Computed values

formula	symmetry	system	theory	remark	result
hydroxylated wurtzite ZnO(0001), with 5.6 bridging OH per nm²	-	N atom (in C3H10NOSn; bonded to 2 C and Sn, and to Zn of the surface) of the adsorbed product of the step O-SnMe(NMe2)2* + H2O → O-SnMe(NMe2)(OH)* + HNMe2 (earlier: SnMe(NMe2)3 binds at O-H and loses NMe2 as HNMe2), coverage 0.92 per nm²	r2SCAN on r2SCAN+rVV10 geometries	the slab has an unscreened polarization field; the product may have lower forms	Bader charge of N (ground state) -1.23 e; Bader charge of N (with the core hole, counting its charge) -1.19 e; adsorbate's gain of Bader electrons with the core hole (which overstates the charge transfer) 0.30
hydroxylated (-111) surface of monoclinic HfO2 with 2.3 terminal and 2.3 bridging OH groups per nm²	-	N atom (in C8H24N4Ta; bonded to 2 C and Ta; one of 3 alike) of the adsorbed product of the step O-H* + Ta(NMe2)5 → O-Ta(NMe2)4* + HNMe2, coverage 0.76 per nm²	r2SCAN on r2SCAN+rVV10 geometries	the product may have lower forms	Bader charge of N (ground state) -1.25 e; Bader charge of N (with the core hole, counting its charge) -1.18 e; adsorbate's gain of Bader electrons with the core hole (which overstates the charge transfer) 0.20; range of the initial-state N 1s shifts over the like atoms (highest less lowest) 0.47 eV
wurtzite AlN	P63mc	Ga on Al's site next to Zr on Al's site, charge +1	r2SCAN	-	Bader charge of N (one atom 4.3 Å from the defect's centre) -2.41 e; Bader charge of Al (mean over 4 atoms 4.5 Å from the defect's centre) 2.42 e
sinoite (disilicon dinitride oxide)	-	Al-O pair (Al_Si–O_N), charge 0, atom: N with 2 Si at 1.69 Å and 1 Al at 1.80 Å, 1.8 Å from the defect	r2SCAN	-	Bader charge of N (ground state) -2.31 e; change in the Bader charge of N (from the perfect crystal) 0.00 e
bare In0.5Ga0.5As(110) surface	-	N atom (bonded to 2 C and Si) of intact adsorbed SiMe2(NMe2)2, coverage 0.69 per nm²	r2SCAN on r2SCAN+rVV10 geometries	the alloy is an ordered stand-in	Bader charge of N (ground state) -1.60 e; Bader charge of N (with the core hole, counting its charge) -1.34 e; adsorbate's gain of Bader electrons with the core hole (which overstates the charge transfer) 0.11
(0001) face of GaN with three quarters of its outermost gallium atoms bound to NH2 and the remainder to NH3	-	surface N atom (bonded to 3 H and Ga; donating 2 H bonds to N, donating an H bond to O; 0.1 Å below the adsorbate-free surface's top heavy atom) beside reacted acetic acid (split into C2H3O2 (with no bond to the surface) and H (on N)), coverage 0.95 per nm²	r2SCAN on r2SCAN+rVV10 geometries	the slab has an unscreened polarization field; other products may be lower	Bader charge of N (ground state) -1.40 e; Bader charge of N (with the core hole, counting its charge) -1.35 e
cubic trinickel aluminide (Ni3Al)	#221	N at an interstitial site (N_i), most stable site, N next to 6 Ni	r2SCAN	run without spin, though r2SCAN would give the crystal moments	Bader charge of N -1.06 e; Bader volume of N 6.9 Å³
orthorhombic nickel monosilicide (NiSi)	#62	off-center N_Ni defect, MnP type structure, 96-site supercell	r2SCAN	-	Bader charge of N -2.19 e; shortest N-Si distance 1.80 Å; displacement of N off the lattice site 1.03 Å; coordination number of N 4; relaxation volume 3.0 Å³; lowest principal value of the elastic dipole tensor -0.8 eV
β-Si3N4 (10-10) surface without adsorbates	-	surface N atom (bonded to 3 Si; 2.0 Å below the adsorbate-free surface's top heavy atom) beside reacted acetic acid (split into C2H3O2 (on Si) and H (on N)), coverage 0.76 per nm²	r2SCAN on r2SCAN+rVV10 geometries	other products may be lower	Bader charge of N (ground state) -2.32 e; Bader charge of N (with the core hole, counting its charge) -1.73 e
a-Ta2O5 with OH coverage of 4.7 nm⁻²	-	N atom (in C8H20N2OTa; bonded to C and Ta) of the adsorbed product of the step O-Ta(NtBu)(NEt2)2* + H2O → O-Ta(NtBu)(NEt2)(OH)* + HNEt2 (earlier: Ta(NtBu)(NEt2)3 binds at O-H and loses NEt2 as HNEt2), coverage 0.79 per nm²	r2SCAN on r2SCAN+rVV10 geometries	one small patch, and a learned potential made the glass; the surface is metastable, as it has a lower form; the product may have lower forms	Bader charge of N (ground state) -1.29 e; Bader charge of N (with the core hole, counting its charge) -1.13 e; adsorbate's gain of Bader electrons with the core hole (which overstates the charge transfer) 0.16
monoclinic ZrO2(-111) hydroxylated to 4.5 bridged OH groups/nm²	-	N atom (in C16H41HfN4; bonded to 2 C and Hf; N-C 1.46 to 1.47 Å, N-Hf 2.03 Å) of reacted Hf(NEt2)4 (turned into C16H41HfN4 (with H from the slab, on O)), coverage 0.56 per nm²	r2SCAN on r2SCAN+rVV10 geometries	other products may be lower	Bader charge of N (ground state) -1.28 e; Bader charge of N (with the core hole, counting its charge) -1.20 e; adsorbate's gain of Bader electrons with the core hole (which overstates the charge transfer) 0.08
clean Cu(100)	-	N atom (in N2; bonded to N, and to Cu of the surface) of reacted N2O (split into N2 (on Cu) and O (on Cu)), coverage 0.99 per nm²	r2SCAN on r2SCAN+rVV10 geometries	other products may be lower	Bader charge of N (ground state) -0.35 e; Bader charge of N (with the core hole, counting its charge) -0.79 e; adsorbate's gain of Bader electrons with the core hole (which overstates the charge transfer) 0.98